First-principles data

the reaction CH3N* → CH3* + N* on W(110) by rev-vdW-DF2 (remark: not checked against measurements) → reaction energy with each species adsorbed separately -0.51 eV
otherwise hydrogen-terminated silicon (001)-(2×1) with one carbon atom in the nearest equivalent top site not bonded to the reaction site, reaction Si2H6(g) → SiH3* + SiH3* (dissociative adsorption) at the two atoms of one dimer (bare Si and bare Si), surface supercell of 2.36 nm² by transition-state theory on rev-vdW-DF2//r2SCAN+rVV10 (remark: r2SCAN+rVV10 missed its lab check on barriers) → log10 k_ads→TS (k in s⁻¹) at 800 °C 10.5, log10 k_ads→TS (k in s⁻¹) at 1000 °C 10.8
an adatom of Bi on free-standing monolayer 2H-MoTe2 by DFT-HSE06 → stable charge state at midgap Fermi level 0.00 e, q_max (stable charge states) 1 e, most negative stable charge state 0.00 e
8-formula-unit cell of brookite TiO2 with 3 Hf substituted for Ti, 1 SQS cell, stress = 0 by r2SCAN+rVV10 (remark: this method missed its lab check; these methods wrongly put other TiO2 phases below rutile; the brookite cell's phonons weren't tested) → ΔE vs. rutile -13.0 meV per formula unit
gas-phase DEA process e⁻ + Sr(O2CH) → Sr + O2CH⁻ by ωB97M-V//ωB97X-D3(BJ) (remark: not checked against measurements) → thermochemical onset at 0 K 1.16 eV
wurtzite ZnO (P6_3mc, #186), nearest-neighbor F_{O}–V_{O} pair, charge +1, Cs symmetry, atom: the defect's F, with 4 Zn as neighbours by DFT-r2SCAN → Einstein frequency along the stiffest axis (all other atoms fixed) 266 cm-1, middle principal Einstein frequency of the atom with the rest of the lattice held fixed 261 cm-1, single-atom vibrational frequency in the softest direction with all other atoms frozen 200 cm-1
aqueous oxidation of the Si-H bond of Si-H on the dimer of a nine-atom cage cut from Si(100) and capped with H (a cluster model of silicon) by peracetic acid, oxidation in a single elementary step, 1 molar etchant, 3 more waters included explicitly by ωB97M-V/C-PCM//B3LYP-D4 (remark: this method missed its lab check; probably too high, as this functional overestimates saddles with a long O-O bond) → Gibbs energy barrier at 25 °C measured from the free reactants (Si-H and O-O bond scission, Si-O and H-O bond formation, transfer of 2 H) 147.1 kJ/mol
rearranged model of amorphous InGaZnO4 with OH termination in which bromine replaces 0.9 OH groups per square nanometer, reaction OH(surface) + HBr(g) → Br(surface) + H2O(g), cell area 1.16 nm² by r2SCAN+rVV10 (remark: not checked against measurements; one patch of a glass that a learned potential made) → avg. reaction energy, zero to current coverage -1.08 eV
rutile phase of TiO2, (111) film strained 25% of the way to the lattice of SnO2, space group C2, the ideal rutile cell's axes a ≤ b by PBEsol on r2SCAN+rVV10 geometries (remark: this method missed its lab check; its symmetry isn't settled) → optical dielectric constant along the a axis 7.22, ε^∞_bb 7.22, cc component of the high-frequency dielectric tensor ε_∞ 8.81
bare C54 TiSi2(001) surface, MoO2Cl2 adsorbed on a full inhibitor layer of butanethiol (bound by BuSH → C4H9S* + H*; 5.1 per nm²), at a gas pressure of 10 Pa, in a 1.57 nm² simulation cell by transition-state theory on r2SCAN+rVV10 (remark: not checked against measurements; the slab has a lower form; with estimated vibrations) → common logarithm of the fraction of sites occupied by the intact molecule at equilibrium at 400 °C, disregarding reactions -8.2
C2H4 on the bare copper (111) surface, adsorbed as the whole molecule, 1.14 per square nanometre by r2SCAN+rVV10 (remark: this method missed its lab check) → binding energy to the surface (negative if bound) -0.63 eV
(0001) surface of β-Si3N4 with NH2 and NH coverages of 6.0 and 6.0 nm⁻², surface N atom (bonded to Si, and to W of the adsorbate; accepting an H bond from N; level with the adsorbate-free surface's top heavy atom) beside the adsorbed product of the step N-WF5* + NH3 → N-WF4(NH2)* + HF (earlier: WF6 binds at N-H and loses F as HF), adsorbed at an areal density of 0.67/nm² by r2SCAN+rVV10 (remark: the product may have lower forms) → internuclear distance of the nitrogen-silicon bond 1.72 Å, surface–adsorbate N–W bond length 1.79 Å, length of the hydrogen bond accepted from nitrogen, measured between H and the acceptor 1.85 Å
the reaction CH2NCH* → CHNCH* + H* on Al/Co-terminated CoAl(110) by harmonic transition-state theory on RPBE//rev-vdW-DF2 → log10 of the forward rate coefficient in s⁻¹ at 200 °C 7.0, log10 of the forward rate coefficient in s⁻¹ at 300 °C 8.2, log10 of the forward rate coefficient in s⁻¹ at 400 °C 9.2, log10 of the reverse rate constant in s⁻¹ at 300 °C, per site at unit coverages 9.0
the aqueous oxidation of the Si-Si bond of Si(OH)F-Si on an edge of a ten-atom cage cut from silicon and capped with H, as on a (100) face (a cluster model of silicon) by HO2⁻, 3 further explicit waters, etchant at 1 mol/L, multistep oxidation by ωB97M-V/SMD//B3LYP-D4 (remark: this method missed its lab check) → Gibbs free energy of the reactant complex relative to the separated reactants at 25 °C -22.5 kJ/mol, free energy ΔG of the reaction intermediate referenced to infinitely separated reactants (adduct, 25 °C) -32.2 kJ/mol, second transition-state free energy at 25 °C for silicon–oxygen bond formation with hydrogen transfer and cleavage of the Si–Si and O–O bonds, referenced to infinitely separated reactants -9.6 kJ/mol, ΔG(separated reactants → product complex) at 25 °C -541.6 kJ/mol
SiO2 on Si(001), Si dangling bond (backed by three Si, a model of the Pb1 centre) near the interface, 0.6 Å into the Si from interface 2, total charge +1, reaction: Si-H → bare Si + H in a nearby bond by DFT-r2SCAN (remark: one path at one site in one model; the same calculation in HSE06 missed its lab check) → activation energy of the reverse reaction 0.64 eV
bcc Mo(110) / 45.5 O atoms per nm² / hcp Ru(0001) junction, stack order bottom → top, 14:15 coincidence-lattice match, strained by at most 1.4%, twist angle 11° between consecutive crystals' close-packed rows by r2SCAN + Landauer transport (remark: this method missed its lab check on sharp joins of pure metals; an idealized interface; a lower structure may exist) → area-normalized resistance 11.8 fΩ m², mean probability of electron backscattering into the lower Mo for incidence from that side 93.2 %, average reflection probability R for electrons incident from the upper Ru side 95.2 %, area-normalized Landauer conductance 0.07964 ×10¹⁵ S/m²